Simulation summary

| formula | space group | method | enthalpy of formation [eV atom⁻¹] |
|---|---|---|---|
| tetragonal Cr1 Fe1 O6 Te1 | P4₂nm, tetragonal | r2SCAN+U | -1.71 |